Computed values

Formula	Functional	Remark	Activation energy (E_a) relative to the adsorbed reactant state [eV]
the reaction BOH* → OH* + B* on Ru(0001)	RPBE//rev-vdW-DF2	-	2.09
H-transfer step from adsorbed CHNH2 to the Mo(321) surface, CHNH2* → CHNH* + H*	rev-vdW-DF2	this method missed its lab check	0.77